Computed values

We ran rev-vdW-DF2 on the (001) face of NaCl-type LaSb (13.1 Å thick film) (remark: doubtful: it includes the strain energy of another functional's geometry) and found that its specific surface energy is 0.66 J/m².
We ran PBE on the (11-20) surface of InAlSbBi (R3m) (4.6 Å film) and found that its specific surface energy is 0.31 J/m².
When the (11-20) face of YLaO3 (P3m1) (5.7 Å thick film) is calculated with MACE-MPA-0 (machine-learned potential), the specific surface energy is 1.18 J/m².
When the (010) face of HfGeN2O (Cc) (6.2 Å thick film) is calculated with PBE, the specific surface energy is 1.34 J/m².
We ran LDA on the (11-20) face of PdCo2 (P-3m1) (5.1 Å thick film) and found that its specific surface energy is 2.46 J/m².
When the (100) face of GaTlSe2 (I4/mcm) (11.7 Å thick film) is calculated with LDA, the specific surface energy is 0.28 J/m².
We ran LDA on the (100) surface of LaFe2Si2 (I4/mmm) (6.1 Å film) (remark: doubtful) and found that its specific surface energy is 2.41 J/m².
When the (010) surface of TaNb2WO8 (Cmm2) (10.5 Å film) is calculated with r2SCAN (remark: doubtful: it includes the strain energy of another functional's geometry), the specific surface energy is 1.42 J/m².
When the (11-20) face of ordered Sn0.5Ge0.5Se (R3m) (4.1 Å thick film) is calculated with optB88-vdW (remark: doubtful: it includes the strain energy of another functional's geometry), the specific surface energy is 0.34 J/m².
When the (11-20) surface of ZrTiN2 (P-6m2) (7.6 Å film) is calculated with vdW-DF-cx (remark: doubtful: it includes the strain energy of another functional's geometry), the specific surface energy is 3.13 J/m².
When the (110) surface of MoRu (Pm-3m) (8.8 Å film) is calculated with PBEsol (remark: doubtful: it includes the strain energy of another functional's geometry), the specific surface energy is 1.98 J/m².
We ran EAM (force field) on the (010) surface of TiW (Cmmm) (11.4 Å film) and found that its specific surface energy is 1.93 J/m².
We ran LDA on the (11-20) surface of B3P2Sb (P3m1) (6.8 Å film) (remark: doubtful: it includes the strain energy of another functional's geometry) and found that its specific surface energy is 1.61 J/m².
We ran PET-OMat-S (machine-learned potential) on the (100) face of ReNbSi4 (C2/m) (7.9 Å thick film) and found that its specific surface energy is 1.82 J/m².
When the (110) face of Sc2YN3 (I4/mmm) (6.9 Å thick film) is calculated with PBEsol, the specific surface energy is 1.12 J/m².
When the (010) face of ordered W0.75Mo0.25 (Cmmm) (6.7 Å thick film) is calculated with PBE, the specific surface energy is 3.20 J/m².